Calculated properties

When Co3Ni [P63/mmc] is calculated with r2SCAN, the magnetic moment is 1.5 μB per atom.
We ran MPB, on r2SCAN with the gap of HSE06 on Bi₄Ta₂O₁₁ [P1̄] and found that its shortest wavelength with anomalous dispersion in a waveguide is 627 nm.